## orthorhombic ordered In0.5Al0.5F2 (Pnma)
r2SCAN results
E_f: -3.20 eV per atom